Computed values

Q: What does rMGGAC give for Ga2Al4P3Sb3 (space group P-4m2, No. 115)?
A: The CBM effective mass is 0.26 mₑ.